Simulation summary

| Crystal | Space group | System | Functional | Result |
|---|---|---|---|---|
| trigonal BaTiTeO6 | P312 | - | r²SCAN | volume 15 Å³ per atom |
| scheelite-type YVO4 | - | - | a fit to the RPA's screening (on r2SCAN's bands) | inverse range of the screening 1.45 Å⁻¹ |
| arsenopyrite-type FeAsSe(100) surface | - | spin polarisation off | r²SCAN | work function 5.0 eV |
| rhombohedral Fe8Ir | R-3 | - | r²SCAN | largest atomic moment 2.87 μB; magnetisation 2.39 T; size of the spin polarisation at Fermi level 52 %; lead of parallel spins over the best other order 122 meV per magnetic atom |